DFT results

formula & symmetry & system & theory & D(E) averaged from about 0.4 eV below to about 0.4 eV above EF [states/eV per atom] \\
\hline
NiAg2Al4 & I4mm, No. 107 & Ni_Ag^× (site 2 of 2), 35-atom supercell & DFT (r2SCAN) & 0.371 \\